DFT results

a-InGaZnO4 (cooling rate 270 K/ps), Zn atom (neighbours O at 1.87, 1.87, 2.07 and 2.08 Å; H at 1.85 Å; nearest metal Zn at 2.81 Å; 1.85 Å from the defect) at interstitial H (charge 0; as H on metal; nearest metals Zn at 1.7 Å, Zn at 1.9 Å, In at 2.7 Å, Ga at 2.9 Å and Ga at 3.1 Å) / LAK on r2SCAN geometries (remark: a learned potential made the glass; the structure isn't a minimum in HSE06; this form is never the stable one in HSE06) / s-projected atomic spin population (PAW sphere): -0.012 electrons / α minus β p-electron population in the atom's PAW sphere: -0.009 electrons / local d spin magnetization in the PAW sphere: 0.106 electrons